DFT results

When the transition state for diffusion of C into the Si/Ti-terminated TiSi(210) surface (axes b < c < a, 1.0 C atoms/nm², between its most stable site up to 2.15 Å deep and that 2.15 to 4.3 Å deep) is calculated with rev-vdW-DF2, the lower of the two C vibrational frequencies perpendicular to the path (host atoms fixed) is 493 cm^-1 and the wavenumber ν̃ of the higher of two localised C modes across the path in a static lattice is 858 cm^-1.
We ran r2SCAN on an additional C atom in a-W2C (one cell, lowest-energy site, W neighbor distances 2.07, 2.14, 2.14, 2.15, 2.20, 2.21 Å) (remark: a learned potential made the glass) and found that its frequency of the lowest of three localized C vibrations with the host held fixed is 546 cm^-1, its partial-Hessian vibrational frequency (only the C atom displaced, middle of three modes) is 660 cm^-1 and its C vib. freq. (highest of 3, fixed host) is 711 cm^-1.